DFT results

r²SCAN+rVV10 predicts that CsCaSiTe3 (space group P-31m) has a density of 4.14 g/cm^3, an energy relative to the most stable decomposition products of 1 meV atom⁻¹ and a cohesive energy per atom of 3.64 eV atom⁻¹.
r2SCAN meta-GGA predicts that orthorhombic Sr2Nb2O7 (space group Pnma) (spin-unpolarized) has a formation energy of -3.20 eV atom⁻¹.